First-principles data

Calculations on a freestanding sheet of Sn3SSe5 with revPBE yield a directionally averaged hole effective mass (harmonic mean) of 0.399 mₑ.
With DFT-PBEsol, we obtain for 2H-CuAlO2 in P6_3/mmc, No. 194 ([0001] axis strained uniaxially by -4.5%) a strain energy E_s of 36.17 meV per atom.